Computed values

Within GFN1-xTB (tight binding), NbW3S8 (Pmm2) is found to have a volume of 17 Å³ per atom.